Task: estimate the r2SCAN result for CrPt6Zn in P4/mmm.
Answer: principal EFG component V_zz at the Cr site 1.00 ×10²¹ V/m², absolute value of the nuclear quadrupole coupling constant of chromium 3.64 MHz and highest zero-field quadrupole resonance frequency of the Cr nuclei 1.82 MHz

Q: What does r2SCAN with spin–orbit coupling give for V2Fe in I4/mmm?
A: The magnetocrystalline anisotropy constant is 0.13 MJ/m³ and the magnetocrystalline energy is 0.010 meV per magnetic atom.

Q: What does r2SCAN give for the 193Ir Mössbauer effect in YIr in Pnma?
A: The quadrupole splitting (QS) at the Ir site is 2.59 mm/s, the principal EFG component V_zz at the Ir site is 16.7 ×10²¹ V/m² and the EFG asymmetry parameter η at the Ir site is 0.20.

Q: What does r2SCAN with spin–orbit coupling give for electrons in BiScTe3 in R3m (remark: The undoped crystal's own electrons and holes change the coefficient by 10 μV/K or more up to 10¹⁹ per cm³ at 300 K, up to 10¹⁹ at 600 K and up to 10²⁰ at 900 K, and the second set's often at heavier doping and lower temperature too. Those values, of which some even have their sign reversed, hang on the gap, and on giving electrons and holes the same relaxation time. r2SCAN usually makes a gap too narrow. HSE06 gives these bands a gap of 0.02 eV)?
A: The maximum PF/τ at 900 K with a Seebeck coefficient of at least 100 μV/K in magnitude is 11 ×10¹⁰ W/(m K² s).

Q: What does r2SCAN with HSE06 band edges give for O vacancy in Cd2OSe in I-42d (remark: further charges may be stable)?
A: The ε(2+/+) − E_v is 0.80 eV, the E_c − ε(2+/+) is 0.03 eV, the ε(+/0) − E_v is 0.83 eV and the E_c − ε(+/0) is 0.01 eV.

Task: estimate the r2SCAN result for Mg2WIr5B2 in P4/mbm.
Answer: principal EFG component V_zz at the B site 0.18 ×10²¹ V/m², EFG asymmetry parameter η at the B site 0.71 and absolute value of the nuclear quadrupole coupling constant of boron 0.179 MHz

Task: estimate the r2SCAN result for Sc2AuSi in Amm2.
Answer: principal EFG component V_zz at the Au site 14.7 ×10²¹ V/m², EFG asymmetry parameter η at the Au site 0.64, absolute value of the nuclear quadrupole coupling constant of gold 194 MHz and highest zero-field quadrupole resonance frequency of the Au nuclei 104 MHz

Q: What does r2SCAN give for NbMnCoPt in Pmmm?
A: The EFG asymmetry parameter η at the Nb site is 0.72 and the EFG asymmetry parameter η at the Mn site is 0.33.

Q: What does r2SCAN with HSE06 band edges give for interstitial Nb in scheelite LuNbO4 in I41/a (remark: further charges may be stable)?
A: The ε(+/0) − E_v is 4.22 eV, the E_c − ε(+/0) is 1.13 eV, the ε(0/-) − E_v is 4.58 eV and the E_c − ε(0/-) is 0.77 eV.

Q: What does r2SCAN with HSE06 band edges give for an O interstitial (O_i) in NbSbO4 in Pna21 (growth conditions most conducive to defect formation) (remark: further charges may be stable)?
A: The defect formation energy of the +2 charge state for E_F at the valence band edge is 0.21 eV and the defect formation energy of the +1 charge state for E_F at the valence band edge is 1.32 eV.

Q: What does r2SCAN with spin–orbit coupling give for LaScS3 in Pnma?
A: The conductivity-to-relaxation-time ratio (undoped, a direction, 900 K) is 1.9e-05 ×10¹⁸ per Ω m s, the b-axis electrical conductivity per relaxation time σ/τ of the undoped material at 900 K is 2.7e-05 ×10¹⁸ per Ω m s and the undoped electrical conductivity over relaxation time along the c axis at 900 K is 1.4e-05 ×10¹⁸ per Ω m s.

Q: What does r2SCAN+U give for CaMn2AsO4 in C2?
A: The conduction-band effective mass is 0.90 m_e.

Q: What does r2SCAN with HSE06 band edges give for a S vacancy (VS) in CoSbS3 in Pnma (growth environment most conducive to this defect, lattice site 4c (0.28, 0.25, 0.21)) (remark: further charges may be stable)?
A: The defect formation energy of the -2 charge state for E_F at the valence band edge is 3.24 eV.

Q: What does r2SCAN+U give for Sr3EuHf4O12 in Pm?
A: The Curie temperature is 0.69 K, the T_MF is 1.7 K, the Weiss constant θ is 1.7 K and the total magnon bandwidth W_mag is 0.25 meV.

Q: What does r2SCAN give for Ca3Ni6PtB2 in R-3m?
A: The principal EFG component V_zz at the Pt site is -34.8 ×10²¹ V/m² and the EFG asymmetry parameter η at the Pt site is 0.00.

Q: What does r2SCAN with HSE06 band edges give for a Hf-on-Zr antisite defect (HfZr) in ordered Hf0.875Zr0.125O2 in P1 (growth conditions most conducive to defect formation) (remark: further charges may be stable)?
A: The defect formation energy E^f for a mid-gap Fermi level is 0.01 eV.

Q: What does r2SCAN give for a neutral Al vacancy in Fe2AlB2 in Cmmm (Al-rich) (remark: ends as Fe on Al's site, 4.8 Å from a vacancy of Fe)?
A: The ΔE_f is 1.89 eV.

Task: estimate the r2SCAN+U result for NaCoCl4 in P-1.
Answer: m*_DOS (electrons) 11 m_e, CB effective density of states at 300 K 8.8e+20 cm^-3, valence band DOS mass 10 m_e and effective density of states in the valence band at 300 K 8.1e+20 cm^-3

Q: What does r2SCAN give for the 193Ir Mössbauer effect in La2Co3IrSi4 in P-4m2?
A: The quadrupole splitting (QS) at the Ir site is -0.73 mm/s, the principal EFG component V_zz at the Ir site is -4.15 ×10²¹ V/m² and the EFG asymmetry parameter η at the Ir site is 0.94.

Q: What does r2SCAN give for Cs3(B12H12)I in R-3m (T = 300 K)?
A: The median heat-carrier lifetime is 2.2 ps.

Task: estimate the r2SCAN result for W2NiIr in Pmmm.
Answer: principal EFG component V_zz at the Ir site -11.0 ×10²¹ V/m², EFG asymmetry parameter η at the Ir site 0.84, absolute value of the nuclear quadrupole coupling constant of iridium 216 MHz and highest zero-field quadrupole resonance frequency of the Ir nuclei 120 MHz

Q: What does r2SCAN with spin–orbit coupling give for Ti3Ta2Co2 in C2/m?
A: The magnetocrystalline anisotropy constant is 0.34 MJ/m³ and the magnetocrystalline energy is 0.11 meV per magnetic atom.

Q: What does r2SCAN give for Cu3POSe3 in Cm?
A: The √⟨u_a²⟩ of Cu at 298 K is 0.141 Å, the rms vibrational amplitude of Cu in the b direction at 298 K is 0.155 Å, the square root of the c-axis mean-square displacement (MSD) of Cu at 298 K is 0.136 Å, the √⟨u_a²⟩ of P at 298 K is 0.094 Å, the rms vibrational amplitude of P in the b direction at 298 K is 0.088 Å and the square root of the c-axis mean-square displacement (MSD) of P at 298 K is 0.085 Å.

Task: estimate the r2SCAN with spin–orbit coupling result for hole carriers in hexagonal Ge2Sb2Te5 (remark: The undoped crystal's own electrons and holes change the coefficient by 10 μV/K or more up to 10¹⁸ per cm³ at 300 K, up to 10¹⁹ at 600 K and up to 10²⁰ at 900 K, and the second set's often at heavier doping and lower temperature too. Those values hang on the gap, and on giving electrons and holes the same relaxation time. r2SCAN usually makes a gap too narrow. HSE06 gives these bands a gap of 0.25 eV).
Answer: (PF/τ)_max (300 K) 23 ×10¹⁰ W/(m K² s), (PF/τ)_max (600 K) 54 ×10¹⁰ W/(m K² s) and (PF/τ)_max (900 K) 76 ×10¹⁰ W/(m K² s)